DFT results

Compound  Symmetry  Method  Bulk modulus K [GPa]
SrCa3Au4P4  C2/m  PET-OMat-S (machine-learned potential)  68
trigonal MgLaCuP2  P3m1  DFT (PBEsol)  83
trigonal BaCa2Bi2  P-3m1  PET-MAD-S 1.6+D3(BJ) (machine-learned potential)  28
trigonal In2AlP2As  P3m1  DFT (PBEsol)  68
cubic HfNiCuIn  F-43m  DFT (PBEsol)  152
Be2ZnCdS4  Pc  DFT (PBEsol)  82
Mg2SiGePSb3  P1  hybrid DFT (HSE06)  52
orthorhombic TaPd5  Cmmm  DFT (PBEsol)  217
GaInAsSb  Pmm2  DFT (r2SCAN)  54
Mn2FeGa  P4/mmm  MACE-MPA-0 (machine-learned potential)  133
trigonal Ba2PbS3  P-3m1  PET-OMat-S (machine-learned potential)  44
orthorhombic ScNb2B4  Immm  DFT (PBEsol)  249
tetragonal Ti3InGa2  P4/mmm  PET-OMAD-S (machine-learned potential)  112
trigonal TiSiC2  P3m1  N12  185
tetragonal Ti2InAlC  P4/mmm  PET-OMAD-S (machine-learned potential)  140
Ca3MgCuAg  I4/mmm  PET-OMat-S (machine-learned potential)  31